When As$_4$Pd$_4$V$_2$Zr (Pm, #6) is calculated with DFT-r2SCAN, the volume is 17 Å³/atom.